Calculated properties

PBE0@PBE run on Na3CaYTe4 (space group P-43m) finished: calculated band gap = 3.85 eV
r²SCAN run on V2Pt6B (space group Fm-3m) finished: calculated band gap = 0.00 eV
MS0 run on Ba2Os2O7 (space group Fd-3m) finished: calculated band gap = 0.00 eV
HSE run on B1 cadmium sulfide, pressurized to 7.5 GPa finished: calculated band gap = 1.24 eV; vs experiment: CdS (P63mc) at ambient pressure: band gap = 2.4 eV (bulk)
HSE12s run on Ag₂TeCl₆ (space group R-3), ordered, space group R3, 67% unlike pairs finished: calculated band gap = 3.48 eV
r²SCAN+SOC run on W₂Mo₅ (space group I4/mmm) finished: calculated band gap = 0.00 eV
LDA run on Ba₂IrN₆ (space group Fm-3m), at the lattice parameters of Ba₂IrO₆ finished: calculated band gap = 0.00 eV
r²SCAN run on FeCo₃Pt (space group P2₁/m), pressurized to 4 GPa finished: calculated band gap = 0.00 eV